Simulation summary

crystal, case, method, remark, "infrared intensity (per cell, field normal to the surface) [km/mol]"
"Si(100)-(2×1), with one NH2 and one H on each dimer, and every NH2 on the same side of the row", "band of the umbrella of CH3 bonded to Si (3 modes per cell) at the reacting site after the step N-H* + SiMe3(NMe2) → N-SiMe3* + HNMe2, 1.2 nm² cell", rev-vdW-DF2, not checked against measurements; the product may have lower forms, 20
amorphous SiO2 with 4.1 OH/nm², "band of the rock of CH3 bonded to N (mixed with the symmetric N-C stretch of CH3 bonded to N; Si-N stretch of N bonded to two C and Si; the 5th highest in wavenumber of 6 such; one mode per cell) at the reacting site after the step O-H* + SiMe2(NMe2)2 → O-SiMe(NMe2)2* + CH4, cell area 1.5 nm²", r2SCAN+rVV10, "not checked against measurements; one small patch, and a learned potential made the glass; the product may have lower forms", 4.3
"NH2/NH-terminated β-Si3N4(0001) (6.0 NH2 nm⁻², 6.0 NH nm⁻²)", "band of the antisymmetric N-H stretch of NH2 bonded to Hf (one mode per cell) at the reacting site after the step N-HfCl3* + NH3 → N-HfCl2(NH2)* + HCl (earlier: HfCl4 binds at N-H and loses Cl as HCl), cell area 1.5 nm²", rev-vdW-DF2, not checked against measurements; the product may have lower forms, 0.1